Computed values

Crystal, Space group, Method, Net moment [μB per atom]
Ge2Sb2Te3Se2, P-3m1, vdW-DF-cx, 0.00
KTaMoO6, Pm, r²SCAN, 0.00